Computed values

| compound | space group | case | theory | remark | result |
|---|---|---|---|---|---|
| Mo2W5Ta | I4/mmm, no. 139 | neutral Mo antisite on the Ta site, 32-atom cell | PBEsol | - | density of states within about 0.4 eV of the Fermi level 0.466 states/eV per atom |
| Ba2AuCu | Pmc21 | - | BEEF-vdW | - | density of states within about 0.4 eV of the Fermi level 0.681 states/eV per atom |
| AuKBr3 | C2/m, no. 12 | - | HSE06 | - | calculated band gap 1.23 eV |
| Al2Ga3InP6 | C2, no. 5 | neutral In antisite on the Al site, 36-atom cell, from the pure elements | HSE06 | doubtful: it includes the strain energy of another functional's geometry | formation energy 0.97 eV |
| CuCo2Ru | P4/mmm, no. 123 | Ag at the Cu position, 1 in 8 | PBEsol | - | lattice constant a 3.661 Å; lattice constant c 3.508 Å; mean distance from the doped site to its 12 nearest neighbours 2.606 Å; change in volume per atom 1.423 % |
| Ca5SrS6 | C2/m, no. 12 | (010) face, 18.1 Å film | PBEsol | - | ionization potential 4.48 eV |
| Mn5V4Nb | P4/mmm, no. 123 | - | PBEsol | - | lowest optical phonon at the zone centre (negative if imaginary) 72.19 cm⁻¹ |
| Nb16Hf2C15 | P1, no. 1 | close pair | r2SCAN | - | density of states within about 0.4 eV of the Fermi level 0.302 states/eV per atom |
| Zr2TaRh | P4/mmm | (110) surface, 7.0 Å film | PBEsol | - | work function 4.17 eV |
| SrPtSb | P-6m2 | (11-20) surface, 6.8 Å film | rev-vdW-DF2 | doubtful: it includes the strain energy of another functional's geometry | surface energy 0.99 J/m² |
| α-iron | - | Ta at a substitutional site, 1 in 32 | r2SCAN | - | density of states within about 0.4 eV of the Fermi level 0.747 states/eV per atom; spin polarisation near the Fermi level -57.79 %; net spin moment of the cell 78.56 μB; largest spin moment on one atom 2.709 μB |
| KIrS2 | P-3m1 | - | HSE06 | - | volume 20.2 Å³ per atom |
| Al3Au2IrHf3 | P-62m, no. 189 | (10-10) face, 11.6 Å film | PBEsol | - | work function 3.78 eV |
| TaCa5N4F2 | Amm2, no. 38 | - | PBEsol | doubtful: a missing or small moment may come from starting with too little spin, or none | density of states within about 0.4 eV of the Fermi level 0.204 states/eV per atom |
| Ba2ScAsO6 | Fm-3m | P substituting for As, 1 in 4 | PET-OMat-S+D3(BJ) (machine-learned potential) | - | substitution energy -1.65 eV |
| Zn8S3Te5 | Pm, no. 6 | neutral vacancy on the Zn sublattice (site 8 of 8), 32-atom cell | DD-r2SCANH | doubtful: the moment doesn't fit the electron count, so bands are partly filled on this k-mesh | calculated widest gap near the Fermi level 1.337 eV; calculated gap between filled and empty levels 0.000 eV; net spin moment of the cell 0.500 μB; largest spin moment on one atom 0.235 μB |